DFT results

Q: What does r2SCAN give for tetragonal GaRh2Ta (I4/mmm, #139)?
A: The 4p orbital population per Ga atom (occupied states) is 2.4 and the centre of gravity of the occupied Ga 4p states with respect to the Fermi energy is -4.21 eV.

Q: What does r2SCAN give for tetragonal CaMg3Y2 (P4/mmm, #123)?
A: The 4d orbital population per Y atom (occupied states) is 2.5 and the centre of gravity of the occupied Y 4d states with respect to the Fermi energy is -1.04 eV.

Q: What does r2SCAN+rVV10 give for TlLuS2 (P63/mmc)?
A: The 3p orbital population per S atom (occupied states) is 4.7 and the barycentre of the filled part of the S 3p band referenced to the valence band edge Ev is -2.73 eV.

Task: estimate the r2SCAN+rVV10 result for orthorhombic CrLaTe3 (Pnma, #62).
Answer: 5d orbital population per La atom (occupied states) 1.9, 4f orbital population per La atom (occupied states) 0.2, barycentre of the filled part of the La 4f band referenced to the valence band edge Ev -2.09 eV, 3d orbital population per Cr atom (occupied states) 4.8, barycentre of the filled part of the Cr 3d band referenced to the valence band edge Ev -2.60 eV and 5s orbital population per Te atom (occupied states) 1.7